Task: estimate the ωB97M-V/C-PCM//B3LYP-D4 result for hydrolytic cleavage of the silicon–germanium bond of the SiGe model compound SiH(SiH3)2-GeH3 by H2O in an aqueous medium (direct reaction in pure water with 3 more waters included explicitly, no intermediate adduct) (remark: this method missed its lab check; in ωB97M-V/SMD it lies below a neighboring minimum, so is no barrier from that side).
Answer: G(TS2) − G(separated reactants) for H transfer at 25 °C 141.4 kJ mol⁻¹

Task: estimate the ωB97M-V/SMD//B3LYP-D4 result for the reaction Si(SiH3)2(OH)-SiH3 + F⁻ (Si-Si cleavage, aqueous, Si cluster model) (plus 6 explicit H2O, etchant conc. 1 M, proceeding associatively) (remark: this method missed its lab check; no saddle was found, so a constrained structure stands in for it).
Answer: ΔG(separated reactants → TS2) for Si–Si bond cleavage at 25 °C 59.7 kJ mol⁻¹

Task: estimate the PBE0-D3(BJ)/SMD//B3LYP-D4 result for the cleavage of the Ge–Ge bond in GeH2(GeH3)-GeH3 (Ge cluster model) by H3PO4 in aqueous solution (3 additional explicit water molecules, 1 M etchant, direct pathway without adduct formation) (remark: this method missed its lab check; in ωB97M-V/SMD it lies below a neighboring minimum, so is no barrier from that side).
Answer: G(TS2) − G(separated reactants) for H transfer at 25 °C 146.9 kJ mol⁻¹

Q: What does PBE0-D3(BJ)/SMD//B3LYP-D4 give for the aqueous cleavage of the Si-Sn bond of SiF3-SnH3 (a cluster model of SiGeSn) by water (3 further explicit waters, in pure water, associative path) (remark: this method missed its lab check; in ωB97M-V/SMD it lies below a neighboring minimum, so is no barrier from that side)?
A: The G(TS2) − G(separated reactants) for H transfer at 25 °C is 12.6 kJ mol⁻¹.

Q: What does ωB97M-V/SMD//B3LYP-D4 give for the aqueous wet-etch step in which water, with help from HF, breaks the Si-F bond of the fluorinated SiO2 model cluster Si(OSiH3)2(OH)-F (plus 3 explicit H2O, etchant conc. 1 M, proceeding associatively) (remark: this method missed its lab check; in ωB97M-V/SMD it lies below a neighboring minimum, so is no barrier from that side)?
A: The G(TS2) − G(separated reactants) for H transfer at 25 °C is 56.7 kJ mol⁻¹.

Task: estimate the ωB97M-V/SMD//B3LYP-D4 result for the aqueous cleavage of the Si-O bond of Si(OH)F2-OSiH3 (a cluster model of SiO2) by HF (3 further explicit waters, etchant at 1 mol/L, associative path) (remark: this method missed its lab check; in ωB97M-V/SMD it lies below a neighboring minimum, so is no barrier from that side).
Answer: G(TS2) − G(separated reactants) for H transfer at 25 °C 26.5 kJ mol⁻¹

Q: What does LC-ωPBE-D3(BJ)/SMD//B3LYP-D4 give for the aqueous cleavage of the Si-N bond of Si(NH2)3-NHSiH3 (a cluster model of silicon nitride) by water (helped by HF) (3 further explicit waters, etchant at 1 mol/L, associative path) (remark: this method missed its lab check; in ωB97M-V/SMD it lies below a neighboring minimum, so is no barrier from that side)?
A: The G(TS2, 2 H transfers) − G(separated reactants) at 25 °C is 7.4 kJ mol⁻¹.

Task: estimate the PBE0-D3(BJ)/SMD//B3LYP-D4 result for the hydrolysis of Si(OSiH3)2(OH)-NHSiH3 (a SiON cluster model) at the Si-N bond by liquid water (+3 explicit H2O, pure H2O, associative) (remark: this method missed its lab check; in ωB97M-V/SMD it lies below a neighboring minimum, so is no barrier from that side).
Answer: G(TS2) − G(separated reactants) for H transfer at 25 °C 74.6 kJ mol⁻¹, Gibbs free energy change at 25 °C from the isolated reactants to the third transition state (transfer of hydrogen) 71.0 kJ mol⁻¹ and free energy of the Si–N bond-breaking transition state TS4 relative to the isolated reactants at 25 °C 27.7 kJ mol⁻¹

Q: What does ωB97M-V/C-PCM//B3LYP-D4 give for Ge-Si bond oxidation in an aqueous medium with HO2⁻ as the oxidant (SiGe represented by a Ge(SiH3)(OH)2-SiH3 cluster) (1 further explicit water, etchant at 1 mol/L, multistep oxidation) (remark: this method missed its lab check; no saddle was found, so a constrained structure stands in for it; with so few waters the separated reactants lie too high, so the etchant seems too reactive)?
A: The Gibbs free energy of TS2 (Ge–Si bond cleavage) relative to the separated reactants at 25 °C is -26.8 kJ mol⁻¹.

Task: estimate the ωB97M-V/C-PCM//B3LYP-D4 result for the aqueous cleavage of the Si-N bond of Si(CH3)(NH2)2-NHSiH3 (a cluster model of SiCN) by acid hydrolysis with H3O⁺ (3 further explicit waters, etchant at 1 mol/L, associative path) (remark: this method missed its lab check; in ωB97M-V/SMD it lies below a neighboring minimum, so is no barrier from that side).
Answer: G(TS2) − G(separated reactants) for H transfer at 25 °C -9.2 kJ mol⁻¹

Task: estimate the r2SCAN-D4/SMD//B3LYP-D4 result for the wet-etch step in which aqueous F⁻ breaks the Si-Ge bond of the SiGe cluster model SiH(OH)2-GeH3 (plus 3 explicit H2O, etchant conc. 1 M, proceeding associatively) (remark: this method missed its lab check; in ωB97M-V/SMD it lies below a neighboring minimum, so is no barrier from that side).
Answer: Gibbs free energy of TS2 (Si–Ge bond cleavage) relative to the separated reactants at 25 °C 22.3 kJ mol⁻¹

Q: What does PBE0-D3(BJ)/SMD//B3LYP-D4 give for the aqueous cleavage of the Si-N bond of Si(NHSiH3)2F-NHSiH3 (a cluster model of silicon nitride) by HF with acetic acid (3 further explicit waters, etchant at 1 mol/L, its parts already together, associative path) (remark: this method missed its lab check; in ωB97M-V/SMD it lies below a neighboring minimum, so is no barrier from that side)?
A: The G(TS2) − G(separated reactants) for H transfer at 25 °C is 20.5 kJ mol⁻¹.

Q: What does PBE0-D3(BJ)/SMD//B3LYP-D4 give for hydrolytic cleavage of the gallium–phosphorus bond of the GaP model compound Ga(OH)2(H2O)-PH2 by H2O in an aqueous medium (+4 explicit H2O, pure H2O, hydrolysis) (remark: this method missed its lab check; in ωB97M-V/SMD it lies below a neighboring minimum, so is no barrier from that side; includes the metal's uptake of water; the metal may hold too few waters)?
A: The Gibbs free energy of TS2 (Ga–P bond cleavage) relative to the separated reactants at 25 °C is 8.7 kJ mol⁻¹.

Task: estimate the LC-ωPBE-D3(BJ)/SMD//B3LYP-D4 result for Zr-N bond breaking by aqueous H3PO4 etchant on surface-oxidized Zr nitride (surface cluster model Zr(OH)3-NHZr(OH)3) (extra explicit waters: 3, etchant: 1 M, path: new group binds to the metal first) (remark: this method missed its lab check; no saddle was found, so a constrained structure stands in for it; includes the metal's uptake of water; the metal may hold too few waters; forms with a further bridge, which can be much lower, were left out).
Answer: Gibbs free energy of TS2 (Zr–N bond cleavage) relative to the separated reactants at 25 °C -133.3 kJ mol⁻¹

Q: What does PBE0-D3(BJ)/SMD//B3LYP-D4 give for the aqueous cleavage of the Si-N bond of Si(NHSiH3)2(NH2)-NH2 (a cluster model of silicon nitride) by HF with H3O⁺ (3 further explicit waters, etchant at 1 mol/L, its parts already together, associative path) (remark: this method missed its lab check; in ωB97M-V/SMD it lies below a neighboring minimum, so is no barrier from that side)?
A: The G(TS2, 2 H transfers) − G(separated reactants) at 25 °C is -62.7 kJ mol⁻¹.

Q: What does LC-ωPBE-D3(BJ)/SMD//B3LYP-D4 give for the aqueous cleavage of the Si-Si bond of SiH(OH)-Si on an edge of a ten-atom cage cut from silicon and capped with H, as on a (100) face (a cluster model of silicon) by HF2⁻ (3 further explicit waters, etchant at 1 mol/L, associative path) (remark: this method missed its lab check; the vibrations don't confirm a saddle)?
A: The ΔG(separated reactants → TS2) for Si–Si bond cleavage at 25 °C is 82.2 kJ mol⁻¹.

Task: estimate the PBE0-D3(BJ)/SMD//B3LYP-D4 result for acid attack by H3O⁺ on the H-rich nitride or polysilazane model cluster SiH(NH2)2-NHSiH3 in water with hydrolysis of the Si–N bond (plus 3 explicit H2O, etchant conc. 1 M, proceeding associatively) (remark: this method missed its lab check; in ωB97M-V/SMD it lies below a neighboring minimum, so is no barrier from that side).
Answer: G(TS2) − G(separated reactants) for H transfer at 25 °C -23.8 kJ mol⁻¹ and relative free energy of TS3 (2 H transfers, 25 °C, isolated reactants = 0) -19.1 kJ mol⁻¹

Q: What does ωB97M-V/C-PCM//B3LYP-D4 give for the reaction of H3PO4 with Y(OH)2(H2O)–OY(OH)2(H2O) (model compound for Y2O3) that cleaves the Y–O linkage in aqueous solution (extra explicit waters: 3, etchant: 1 M, path: new group binds to the metal first) (remark: this method missed its lab check; in ωB97M-V/SMD it lies below a neighboring minimum, so is no barrier from that side; includes the metal's uptake of water; the metal may hold too few waters; forms with a further bridge, which can be much lower, were left out)?
A: The G(TS2) − G(separated reactants) for H transfer at 25 °C is -165.5 kJ mol⁻¹.

Q: What does ωB97M-V/SMD//B3LYP-D4 give for the aqueous cleavage of the Si-Si bond of SiH(GeH3)2-SiH3 (a cluster model of SiGe) by F⁻ (3 further explicit waters, etchant at 1 mol/L, associative path) (remark: this method missed its lab check; no saddle was found, so a constrained structure stands in for it)?
A: The ΔG(separated reactants → TS2) for Si–Si bond cleavage at 25 °C is 101.1 kJ mol⁻¹.

Q: What does r2SCAN-D4/SMD//B3LYP-D4 give for Nb-N bond breaking at the oxidized surface of niobium nitride (modeled by the cluster NbO(OH)2-NHNbO(OH)2) by an aqueous F⁻ etchant (extra explicit waters: 3, etchant: 1 M, path: new group binds to the metal first) (remark: this method missed its lab check; the vibrations don't confirm a saddle; includes the metal's uptake of water; the metal may hold too few waters; forms with a further bridge, which can be much lower, were left out)?
A: The Gibbs free energy of TS2 (Nb–N bond cleavage) relative to the separated reactants at 25 °C is -55.1 kJ mol⁻¹.

Q: What does LC-ωPBE-D3(BJ)/SMD//B3LYP-D4 give for the aqueous cleavage of the Si-O bond of Si(CH3)(OH)2-OSiH3 (a cluster model of a low-k organosilicate) by HF with acetic acid (3 additional explicit water molecules, 1 M preassociated etchant, associative pathway) (remark: this method missed its lab check; in ωB97M-V/SMD it lies below a neighboring minimum, so is no barrier from that side)?
A: The G(TS2) − G(separated reactants) for H transfer at 25 °C is 49.6 kJ mol⁻¹.

Task: estimate the ωB97M-V/C-PCM//B3LYP-D4 result for the aqueous cleavage of the Si-O bond of SiH(OSiH3)2-OSiH3 (a cluster model of hydrogen silsesquioxane) by water (3 further explicit waters, in pure water, associative path) (remark: this method missed its lab check; in ωB97M-V/SMD it lies below a neighboring minimum, so is no barrier from that side).
Answer: G(TS2) − G(separated reactants) for H transfer at 25 °C 83.5 kJ mol⁻¹ and ΔG(TS3, Si–O cleavage + H transfer) vs. separated reactants at 25 °C 85.3 kJ mol⁻¹

Task: estimate the ωB97M-V/SMD//B3LYP-D4 result for In–N oxidation by H2O2(aq) in InN modeled as the In(OH)2(H2O)-NH2 cluster (explicit solvation by 3 extra waters, 1 molar etchant, oxidation in more than one elementary step) (remark: this method missed its lab check; probably too high, as this functional overestimates saddles with a long O-O bond; includes the metal's uptake of water; the metal may hold too few waters).
Answer: Gibbs energy of the second transition state relative to the separated reactants (In-O forms, N-O forms, In-N breaks and O-O breaks, 25 °C) 134.4 kJ/mol

Task: estimate the LC-ωPBE-D3(BJ)/SMD//B3LYP-D4 result for aqueous-phase Si–O bond scission by H3PO4 in the Si model cluster SiH2(SiH3)-OH (plus 3 explicit H2O, etchant conc. 1 M, proceeding associatively) (remark: this method missed its lab check; no saddle was found, so a constrained structure stands in for it).
Answer: Gibbs free energy of TS2 (Si–O bond cleavage) relative to the separated reactants at 25 °C 30.6 kJ mol⁻¹